Calculated properties

Compound; Symmetry; System; Method; Remark; Result
Sn3Ge3Se3TeS2; Amm2; -; r²SCAN; doubtful: it includes the strain energy of another functional's geometry; ΔH_f -0.21 eV atom⁻¹
Nb2CN; R-3m; (11-20) surface, 9.5 Å film; PET-OMAD-S (machine-learned potential); -; specific surface energy 2.80 J m⁻²
NiSi; -; (100) slab, thickness ≈ 8 Å, Al substituted for the outermost Si; PBE; doubtful; average DOS within approximately ±0.2 eV of the Fermi level 0.553 states/eV per atom
CsCl-type RuAl(110) surface; -; 6.3 Å slab; LDA; -; WF 4.98 eV
portlandite (CaH2O2); -; -; GLLB-SC; -; m_e* 0.56 mₑ
ordered W0.5Mo0.5(010) surface; Cmmm, No. 65; 11.2 Å slab; PW91; -; WF 4.64 eV
Al2Ga4P3As3; P1, No. 1; -; PBE; -; volume 22.4 Å³ per atom
ordered AgAl0.5In0.5Cl4; P-1, No. 2; -; PBE+D3(BJ); -; average distance d_avg from In to the 6 nearest atoms 2.559 angstrom